Calculated properties

Formula	Case	Functional	Remark	Result
clean Ge(111)-(2×2) adatom reconstruction	reaction Al(CH3)3(g) → Al(CH3)2* + CH3* (dissociative adsorption; Al(CH3)2 goes to the Ge rest atom and CH3 to the Ge adatom) at an adatom and the nearest rest atom (bare Ge and bare Ge), cell cross-section 1.66 nm² parallel to the surface	RPBE//r²SCAN+rVV10	not checked against measurements	energy of adsorption before reaction, with negative values for bound states -0.09 eV; reaction energy relative to the separated reactants -0.30 eV
hydroxylated (101) surface of α-cristobalite SiO2, 4.9 OH nm⁻², all single silanols	reaction O-InMe(dmp)* + O3 → O-In(dmp)(OOOMe)* (oxidant's insertion; following O-H* + InMe2(dmp) → O-InMe(dmp)* + CH4; the grafted In is bonded to one O of the surface; dmp = 3-dimethylaminopropyl), cell cross-section 1.63 nm² parallel to the surface	rev-vdW-DF2//r²SCAN+rVV10	not checked against measurements; an electron probably moves on adsorption; the surface has already gained unpaired spins	energy of adsorption before reaction, with negative values for bound states -0.39 eV
β-Si3N4(0001) with 6.0 NH2 and 6.0 NH per nm²	reaction N-H* + Mn(iPr-amd)2 → N-Mn(iPr-amd)* + HiPr-amd (first ligand exchange; iPr-amd = N,N'-diisopropylacetamidinato), 1.50 nm² cell	ωB97M-V//r²SCAN+rVV10	not checked against measurements	energy of adsorption before reaction, with negative values for bound states -1.28 eV; energy of the separated products relative to the separated reactants 0.11 eV; reaction energy for the lowest-energy site found, between separated reactants and separated products -0.21 eV; ΔE_rxn from the separated reactants to the adsorbed products, prior to desorption -0.99 eV; desorption energy E_des (gaseous product) 1.10 eV
Si(110) with a monolayer of H (one on each outermost Si atom)	etch step (*Si)(*SiH)2SiH + H2O2(g) → (*Si)(*SiH)2Si(OH) + H2O(g) (H2O2 replacing H), computational cell spanning 1.25 nm² in the surface plane	rev-vdW-DF2//r²SCAN+rVV10	not checked against measurements	energy change on adsorption of the intact reactant (negative if bound) -0.19 eV; ΔE_rxn with reactants and products at infinite separation -4.04 eV
hydroxylated HfO2(-111) (monoclinic) with 2.3 terminal OH, 2.3 bridging OH and 2.3 H2O per square nanometre	reaction O-H* + Ta(NMe2)5 → O-Ta(NMe2)4* + HNMe2 (first ligand exchange), cell cross-section 1.31 nm² parallel to the surface	rev-vdW-DF2//r²SCAN+rVV10	not checked against measurements	energy of adsorption before reaction, with negative values for bound states -0.73 eV; energy of the separated products relative to the separated reactants -0.39 eV; reaction energy for the lowest-energy site found, between separated reactants and separated products -0.97 eV; ΔE_rxn from the separated reactants to the adsorbed products, prior to desorption -0.94 eV; desorption energy E_des (gaseous product) 0.55 eV